1. MoCoPt2 (Pmm2), 90° spiral spin structure: HSE06 (remark: doubtful) total energy relative to the calculation initialised with parallel magnetic moments 12.60 meV per Co atom
2. CoCu3 (Cmcm), spins up-up-down-down: r2SCAN (remark: doubtful) total energy relative to the calculation initialised with parallel magnetic moments 103.8 meV per Co atom
3. Ir2CoPt (P4mm), 90° spiral spin structure: HSE06 (remark: doubtful) total energy relative to the calculation initialised with parallel magnetic moments 17.95 meV per Co atom
4. CoPd2 (Immm), spins up-down-up-down: PBEsol (remark: doubtful) total energy relative to the calculation initialised with parallel magnetic moments 112.9 meV per Co atom